Calculated properties

AlSb (P63/mmc), at 0.5 GPa / r2SCAN+SOC (remark: doubtful: it includes the strain energy of another functional's geometry) / enthalpy relative to the wurtzite structure 249.0 meV/atom
rock salt CdS (No. 225), at 3 GPa / revPBE (remark: doubtful: it includes the strain energy of another functional's geometry) / enthalpy relative to the wurtzite structure 68.72 meV/atom
GaSb (No. 166), at 2 GPa / r²SCAN / enthalpy relative to the wurtzite structure 74.84 meV/atom
B1 AlN, at 3 GPa / PBEsol (remark: doubtful: it includes the strain energy of another functional's geometry) / enthalpy relative to the wurtzite structure 64.83 meV/atom